First-principles data

[r2SCAN meta-GGA] AgIn2 (I4_1/amd): electronic DOS at the Fermi energy = 0.37 per eV per atom